Relaxed structures from a DFT study of Mg on Ga's site at the P core of the Lomer edge dislocation in GaP (F-43m)

They can include metastable forms and reference structures, such as a clean host or a free molecule. Learned potentials proposed many of the starting structures, and made any amorphous part.

The defect in the dipole's cell (Ga279MgP280, charge -1), relaxed in r2SCAN:
560
Lattice="19.1433 -19.3605 -1.9294 19.1434 19.3605 1.9258 0 0 15.4207" pbc="T T T"
Ga 19.178 -17.298 0
P 17.379 -15.858 0.002
P 21.191 -15.918 -0.002
Ga 19.661 -11.769 -0.002
Ga 23.497 -11.804 -0.003
Ga 15.909 -11.672 -0.001
Ga 12.146 -11.51 -0.001
P 25.492 -10.458 -0.003
P 21.596 -10.387 -0.003
P 10.207 -10.257 -0.001
P 14.077 -10.263 -0.001
P 17.821 -10.338 -0.001
Ga 8.295 -6.416 -0.001
Ga 12.119 -6.416 -0.001
Ga 15.871 -6.311 -0.001
Ga 19.593 -6.221 -0.002
Ga 23.459 -6.203 -0.003
Ga 27.404 -6.13 0.017
Ga 31.297 -6.13 0.017
P 10.207 -5.162 -0.001
P 6.46 -5.025 -0.001
P 13.954 -5.025 -0.001
P 17.654 -4.841 -0.002
P 21.465 -4.828 -0.003
P 25.357 -4.771 -0.009
P 33.343 -4.77 -0.01
P 29.35 -4.714 0.031
Ga 8.997 -1.191 -0.001
Ga 11.417 -1.191 -0.001
Ga 5.331 -0.79 0
Ga 15.082 -0.789 -0.001
Ga 1.481 -0.712 0
Ga 18.933 -0.712 -0.001
Ga 22.811 -0.666 -0.002
Ga 35.89 -0.666 -0.003
Ga 26.713 -0.554 -0.007
Ga 31.987 -0.554 -0.008
P 18.791 -18.646 1.925
Ga 21.401 -14.551 1.926
Ga 17.59 -14.502 1.929
P 23.408 -13.202 1.925
P 19.548 -13.135 1.927
P 15.837 -12.996 1.927
Ga 10.207 -8.966 1.927
Ga 14.068 -8.969 1.926
Ga 17.824 -8.997 1.926
Ga 21.602 -8.996 1.925
Ga 25.484 -9.033 1.931
P 8.273 -7.706 1.927
P 12.141 -7.706 1.926
P 15.946 -7.627 1.926
P 19.689 -7.591 1.926
P 23.531 -7.614 1.924
P 27.407 -7.583 1.933
Ga 10.207 -3.882 1.927
Ga 6.577 -3.717 1.927
Ga 13.837 -3.717 1.926
Ga 17.462 -3.483 1.925
Ga 21.283 -3.452 1.923
Ga 25.225 -3.374 1.916
Ga 33.476 -3.374 1.916
Ga 29.35 -3.28 1.912
P 8.451 -2.429 1.927
P 11.963 -2.43 1.927
P 4.92 -2.128 1.927
P 15.493 -2.128 1.926
P 19.28 -2.064 1.925
P 23.139 -2.032 1.923
P 35.562 -2.031 1.922
P 27.143 -1.926 1.912
P 31.558 -1.926 1.911
Ga 7.863 1.833 1.927
Ga 12.55 1.833 1.927
Ga 3.892 2.014 1.928
Ga 16.522 2.015 1.926
Ga 20.38 2.062 1.927
Ga 24.156 2.131 1.934
Ga 34.546 2.132 1.932
Ga 27.702 2.568 1.92
Ga 31.001 2.569 1.92
P 10.207 2.985 1.927
P 5.994 3.331 1.927
P 14.42 3.33 1.926
P 18.366 3.443 1.927
P 22.179 3.502 1.93
P 25.757 3.768 1.926
P 32.945 3.769 1.926
P 29.351 4.118 1.926
Ga 8.271 7.418 1.927
Ga 12.144 7.418 1.927
Ga 16.06 7.557 1.926
Ga 19.897 7.591 1.926
Ga 23.648 7.688 1.925
Ga 27.412 7.85 1.925
P 10.207 8.882 1.926
P 14.065 8.903 1.926
P 17.962 8.973 1.926
P 21.737 9.023 1.926
P 25.48 9.097 1.926
Ga 23.687 13.049 1.925
Ga 19.964 13.139 1.926
Ga 16.098 13.157 1.925
P 18.092 14.533 1.925
P 21.903 14.519 1.925
P 25.356 -4.772 3.85
P 33.345 -4.772 3.849
Ga 35.871 -0.67 3.85
Ga 26.782 -0.587 3.843
Ga 31.918 -0.587 3.843
Ga 19.171 -17.301 3.853
P 17.368 -15.866 3.853
P 21.186 -15.92 3.852
Ga 19.661 -11.768 3.853
Ga 23.493 -11.808 3.854
Ga 15.909 -11.671 3.854
Ga 12.146 -11.509 3.854
P 25.489 -10.466 3.856
P 21.596 -10.387 3.853
P 10.207 -10.256 3.854
P 14.077 -10.262 3.854
P 17.821 -10.337 3.854
Ga 8.295 -6.416 3.855
Ga 12.119 -6.415 3.854
Ga 15.872 -6.311 3.854
Ga 19.594 -6.221 3.853
Ga 23.454 -6.209 3.851
Ga 27.381 -6.134 3.851
Ga 31.32 -6.134 3.851
P 10.207 -5.161 3.854
P 6.459 -5.025 3.855
P 13.955 -5.025 3.854
P 17.657 -4.841 3.853
P 21.469 -4.827 3.852
P 29.35 -4.662 3.867
Ga 8.996 -1.19 3.854
Ga 11.417 -1.191 3.854
Ga 5.326 -0.791 3.855
Ga 15.087 -0.79 3.853
Ga 1.47 -0.714 3.855
Ga 18.944 -0.714 3.853
Ga 22.83 -0.671 3.851
P 7.427 0.514 3.854
P 12.986 0.515 3.853
P 3.522 0.666 3.855
P 16.891 0.667 3.853
P 20.767 0.714 3.853
P 24.653 0.788 3.852
P 34.049 0.789 3.851
P 28.23 1.288 3.851
P 30.473 1.29 3.851
Ga 10.207 4.451 3.854
Ga 6.154 4.715 3.855
Ga 14.26 4.714 3.854
Ga 18.157 4.809 3.854
Ga 21.968 4.858 3.857
Ga 25.66 5.089 3.853
Ga 33.042 5.09 3.852
Ga 29.351 5.362 3.853
P 8.248 5.968 3.854
P 12.166 5.968 3.854
P 16.149 6.158 3.854
P 20.01 6.224 3.855
P 23.721 6.364 3.853
P 27.418 6.57 3.854
P 31.283 6.57 3.853
Ga 10.207 10.324 3.857
Ga 14.074 10.328 3.86
Ga 17.956 10.364 3.853
Ga 21.733 10.363 3.853
Ga 25.489 10.391 3.853
P 16.026 11.746 3.853
P 23.611 11.734 3.853
P 12.151 11.777 3.862
P 19.868 11.769 3.854
Ga 18.274 15.909 3.851
Ga 22.094 15.877 3.853
P 20.277 17.297 3.853
P 18.791 -18.646 5.781
Ga 21.398 -14.554 5.78
Ga 17.589 -14.503 5.777
P 23.405 -13.206 5.78
P 19.548 -13.136 5.779
P 15.836 -12.996 5.781
Ga 10.207 -8.966 5.782
Ga 14.068 -8.969 5.782
Ga 17.825 -8.997 5.781
Ga 21.602 -8.997 5.78
Ga 25.485 -9.029 5.78
P 8.273 -7.706 5.782
P 12.141 -7.705 5.782
P 15.947 -7.626 5.781
P 19.69 -7.591 5.781
P 23.532 -7.613 5.78
P 27.416 -7.57 5.78
Ga 10.207 -3.882 5.782
Ga 6.577 -3.716 5.782
Ga 13.837 -3.716 5.782
Ga 17.465 -3.483 5.781
Ga 21.287 -3.453 5.781
Ga 25.227 -3.377 5.78
Ga 33.474 -3.377 5.78
Ga 29.35 -3.234 5.78
P 8.451 -2.429 5.782
P 11.963 -2.43 5.782
P 4.918 -2.129 5.782
P 15.495 -2.128 5.781
P 19.283 -2.064 5.781
P 23.144 -2.033 5.781
P 35.556 -2.032 5.779
P 27.151 -1.929 5.78
P 31.549 -1.929 5.78
Ga 7.861 1.831 5.782
Ga 12.553 1.831 5.781
Ga 3.888 2.013 5.782
Ga 16.527 2.013 5.781
Ga 20.387 2.059 5.78
Ga 24.173 2.116 5.781
Ga 34.529 2.117 5.779
Ga 27.701 2.566 5.78
Ga 31.001 2.567 5.78
P 10.207 2.982 5.781
P 5.991 3.329 5.781
P 14.423 3.328 5.781
P 18.372 3.44 5.78
P 22.19 3.494 5.781
P 25.759 3.767 5.78
P 32.944 3.768 5.78
P 29.351 4.115 5.78
Ga 8.269 7.412 5.783
Ga 12.145 7.412 5.783
Ga 16.064 7.552 5.783
Ga 19.897 7.592 5.781
Ga 23.649 7.689 5.781
Ga 27.412 7.852 5.78
P 10.207 8.875 5.783
P 14.069 8.895 5.785
P 17.962 8.973 5.781
P 21.737 9.023 5.781
P 25.481 9.098 5.781
Ga 23.685 13.05 5.781
Ga 19.963 13.139 5.781
Ga 16.104 13.151 5.78
P 18.088 14.533 5.78
P 21.9 14.519 5.781
Ga 19.177 -17.299 7.707
P 17.378 -15.858 7.704
P 21.19 -15.919 7.708
Ga 19.66 -11.77 7.707
Ga 23.493 -11.809 7.706
Ga 15.909 -11.672 7.709
Ga 12.146 -11.51 7.709
P 25.488 -10.466 7.704
P 21.595 -10.388 7.708
P 10.207 -10.257 7.709
P 14.077 -10.263 7.709
P 17.821 -10.338 7.708
Ga 8.295 -6.415 7.71
Ga 12.119 -6.415 7.709
Ga 15.872 -6.311 7.709
Ga 19.594 -6.221 7.708
Ga 23.454 -6.209 7.709
Ga 27.38 -6.134 7.709
Ga 31.321 -6.135 7.708
P 10.207 -5.161 7.71
P 6.459 -5.025 7.71
P 13.955 -5.025 7.709
P 17.657 -4.841 7.709
P 21.469 -4.827 7.709
P 25.356 -4.772 7.71
P 33.345 -4.772 7.71
P 29.35 -4.663 7.693
Ga 8.996 -1.191 7.709
Ga 11.417 -1.191 7.709
Ga 5.326 -0.791 7.71
Ga 15.088 -0.79 7.709
Ga 1.47 -0.714 7.71
Ga 18.944 -0.714 7.709
Ga 22.831 -0.671 7.71
Ga 35.871 -0.671 7.709
Ga 26.782 -0.587 7.718
Ga 31.919 -0.587 7.717
P 7.427 0.514 7.71
P 12.986 0.514 7.709
P 3.522 0.666 7.71
P 16.892 0.667 7.708
P 20.767 0.714 7.708
P 24.653 0.788 7.709
P 34.049 0.789 7.708
P 28.23 1.288 7.71
P 30.473 1.29 7.71
Ga 10.207 4.449 7.709
Ga 6.153 4.712 7.709
Ga 14.261 4.712 7.709
Ga 18.159 4.806 7.708
Ga 21.969 4.857 7.705
Ga 25.66 5.089 7.708
Ga 33.042 5.09 7.707
Ga 29.351 5.362 7.707
P 8.248 5.965 7.709
P 12.166 5.964 7.709
P 16.152 6.154 7.708
P 20.01 6.224 7.707
P 23.722 6.364 7.707
P 27.418 6.569 7.707
P 31.283 6.57 7.706
Ga 10.207 10.322 7.709
Ga 14.073 10.331 7.709
Ga 17.956 10.363 7.709
Ga 21.733 10.363 7.708
Ga 25.489 10.391 7.708
P 16.026 11.747 7.709
P 23.61 11.734 7.708
P 12.142 11.79 7.709
P 19.867 11.769 7.709
Ga 18.27 15.908 7.709
Ga 22.092 15.877 7.708
P 20.274 17.296 7.708
P 18.803 -18.642 9.635
Ga 21.402 -14.551 9.636
Ga 17.591 -14.502 9.635
P 23.409 -13.202 9.636
P 19.549 -13.136 9.635
P 15.837 -12.996 9.636
Ga 10.207 -8.967 9.637
Ga 14.068 -8.97 9.636
Ga 17.824 -8.998 9.636
Ga 21.602 -8.996 9.635
Ga 25.484 -9.033 9.629
P 8.273 -7.707 9.637
P 12.141 -7.706 9.636
P 15.946 -7.627 9.636
P 19.689 -7.592 9.635
P 23.531 -7.614 9.636
P 27.406 -7.584 9.627
Ga 10.207 -3.882 9.637
Ga 6.577 -3.717 9.637
Ga 13.837 -3.717 9.637
Ga 17.463 -3.483 9.636
Ga 21.284 -3.452 9.638
Ga 25.226 -3.374 9.644
Ga 33.476 -3.374 9.644
Ga 29.35 -3.28 9.647
P 8.451 -2.429 9.637
P 11.963 -2.43 9.637
P 4.92 -2.128 9.638
P 15.493 -2.128 9.637
P 19.28 -2.064 9.637
P 23.139 -2.032 9.638
P 35.562 -2.032 9.636
P 27.144 -1.926 9.649
P 31.557 -1.926 9.648
Ga 7.863 1.831 9.637
Ga 12.551 1.832 9.636
Ga 3.891 2.014 9.637
Ga 16.523 2.014 9.636
Ga 20.38 2.061 9.635
Ga 24.156 2.131 9.628
Ga 34.545 2.131 9.627
Ga 27.702 2.568 9.641
Ga 31 2.569 9.641
P 10.207 2.983 9.637
P 5.994 3.329 9.637
P 14.42 3.329 9.637
P 18.367 3.442 9.636
P 22.179 3.502 9.632
P 25.757 3.768 9.634
P 32.945 3.769 9.634
P 29.351 4.118 9.634
Ga 8.269 7.412 9.635
Ga 12.145 7.412 9.635
Ga 16.064 7.551 9.634
Ga 19.898 7.591 9.635
Ga 23.649 7.688 9.635
Ga 27.412 7.85 9.635
P 10.207 8.875 9.635
P 14.069 8.894 9.633
P 17.962 8.972 9.636
P 21.737 9.022 9.635
P 25.481 9.097 9.635
Ga 23.685 13.05 9.636
Ga 19.963 13.139 9.636
Ga 16.104 13.151 9.638
P 18.088 14.533 9.637
P 21.9 14.519 9.636
Ga 27.404 -6.129 11.542
Ga 31.297 -6.13 11.541
P 29.35 -4.713 11.528
Ga 19.18 -17.297 11.564
P 17.379 -15.858 11.564
P 21.193 -15.917 11.563
Ga 19.662 -11.769 11.564
Ga 23.498 -11.803 11.564
Ga 15.91 -11.672 11.564
Ga 12.146 -11.511 11.564
P 25.492 -10.458 11.564
P 21.596 -10.387 11.563
P 10.207 -10.258 11.564
P 14.077 -10.263 11.564
P 17.821 -10.338 11.564
Ga 8.295 -6.416 11.564
Ga 12.119 -6.416 11.564
Ga 15.871 -6.311 11.564
Ga 19.593 -6.222 11.563
Ga 23.459 -6.203 11.563
P 10.207 -5.162 11.564
P 6.46 -5.026 11.565
P 13.954 -5.025 11.564
P 17.654 -4.841 11.564
P 21.465 -4.828 11.565
P 25.358 -4.771 11.569
P 33.343 -4.771 11.569
Ga 8.997 -1.191 11.564
Ga 11.417 -1.191 11.564
Ga 5.33 -0.79 11.565
Ga 15.083 -0.79 11.564
Ga 1.48 -0.712 11.565
Ga 18.934 -0.712 11.563
Ga 22.811 -0.666 11.563
Ga 35.889 -0.666 11.562
Ga 26.715 -0.556 11.569
Ga 31.985 -0.555 11.568
P 7.43 0.516 11.565
P 12.983 0.516 11.565
P 3.528 0.668 11.565
P 16.885 0.668 11.563
P 20.754 0.718 11.563
P 24.618 0.811 11.552
P 34.083 0.812 11.551
P 28.228 1.283 11.562
P 30.475 1.284 11.562
Ga 10.207 4.452 11.564
Ga 6.155 4.715 11.565
Ga 14.259 4.715 11.564
Ga 18.156 4.809 11.564
Ga 21.967 4.858 11.562
Ga 25.659 5.087 11.563
Ga 33.043 5.088 11.563
Ga 29.351 5.361 11.563
P 8.248 5.969 11.565
P 12.165 5.968 11.565
P 16.148 6.158 11.565
P 20.009 6.225 11.563
P 23.721 6.364 11.563
P 27.417 6.568 11.563
P 31.284 6.568 11.562
Ga 10.207 10.324 11.561
Ga 14.074 10.327 11.558
Ga 17.956 10.363 11.564
Ga 21.733 10.363 11.563
Ga 25.489 10.39 11.563
P 16.027 11.746 11.565
P 23.611 11.733 11.563
P 12.151 11.776 11.556
P 19.868 11.768 11.563
Ga 18.274 15.909 11.566
Ga 22.094 15.877 11.564
P 20.277 17.297 11.564
P 18.804 -18.642 13.492
Ga 21.402 -14.55 13.491
Ga 17.591 -14.502 13.492
P 23.409 -13.201 13.491
P 19.55 -13.135 13.492
P 15.837 -12.996 13.492
Ga 10.207 -8.967 13.492
Ga 14.068 -8.97 13.492
Ga 17.825 -8.997 13.491
Ga 21.604 -8.995 13.491
Ga 25.495 -9.018 13.49
Ga 29.351 -9.025 13.49
P 8.273 -7.707 13.492
P 12.141 -7.706 13.492
P 15.947 -7.627 13.492
P 19.69 -7.591 13.491
P 23.533 -7.612 13.491
P 27.418 -7.561 13.49
Ga 10.207 -3.882 13.492
Ga 6.58 -3.717 13.492
Ga 13.834 -3.717 13.492
Ga 17.453 -3.483 13.491
Ga 21.261 -3.451 13.491
Ga 25.186 -3.348 13.491
Ga 33.515 -3.348 13.49
Mg 29.349 -3.11 13.49
P 8.452 -2.429 13.492
P 11.961 -2.43 13.492
P 4.926 -2.128 13.493
P 15.487 -2.127 13.492
P 19.264 -2.062 13.491
P 23.102 -2.029 13.491
P 35.599 -2.028 13.49
P 27.021 -1.856 13.492
P 31.679 -1.856 13.491
Ga 7.864 1.833 13.492
Ga 12.55 1.833 13.492
Ga 3.893 2.015 13.493
Ga 16.521 2.015 13.491
Ga 20.378 2.063 13.491
Ga 24.157 2.13 13.491
Ga 34.545 2.131 13.489
Ga 27.704 2.564 13.491
Ga 30.999 2.566 13.491
P 10.207 2.985 13.492
P 5.995 3.331 13.493
P 14.419 3.331 13.492
P 18.365 3.443 13.492
P 22.179 3.502 13.491
P 25.759 3.766 13.491
P 32.943 3.767 13.49
P 29.351 4.117 13.49
Ga 8.271 7.418 13.492
Ga 12.144 7.418 13.492
Ga 16.06 7.557 13.492
Ga 19.897 7.592 13.491
Ga 23.648 7.688 13.491
Ga 27.412 7.849 13.491
P 10.207 8.882 13.493
P 14.065 8.903 13.493
P 17.961 8.973 13.492
P 21.737 9.023 13.491
P 25.48 9.097 13.491
Ga 23.687 13.049 13.49
Ga 19.965 13.139 13.491
Ga 16.099 13.157 13.492
P 18.092 14.533 13.493
P 21.903 14.519 13.492
P 7.43 0.516 15.42
P 12.983 0.516 15.419
P 3.529 0.668 15.421
P 16.885 0.669 15.419
P 20.753 0.718 15.42
P 24.617 0.812 15.43
P 34.085 0.812 15.429
P 28.228 1.283 15.419
P 30.476 1.285 15.419
Ga 10.207 4.454 15.42
Ga 6.156 4.716 15.42
Ga 14.258 4.716 15.42
Ga 18.155 4.81 15.419
Ga 21.967 4.858 15.42
Ga 25.658 5.087 15.418
Ga 33.043 5.088 15.418
Ga 29.351 5.361 15.418
P 8.249 5.971 15.42
P 12.165 5.971 15.42
P 16.148 6.159 15.42
P 20.008 6.225 15.419
P 23.721 6.364 15.418
P 27.417 6.568 15.418
P 31.284 6.568 15.418
Ga 14.062 10.343 15.419
Ga 17.954 10.365 15.419
Ga 21.732 10.363 15.419
Ga 25.489 10.39 15.418
P 16.025 11.748 15.419
P 23.611 11.733 15.418
P 12.139 11.8 15.419
P 19.867 11.769 15.419
Ga 18.297 15.91 15.419
Ga 22.104 15.877 15.419
P 20.293 17.299 15.419
